Simulation summary

YIr2 (111) [Fd-3m] on a RuTe2 (111) [Pa-3] substrate
functional: r²SCAN+rVV10
remark: this method failed a lab check: work of separation
work of separation: 2.81 J/m²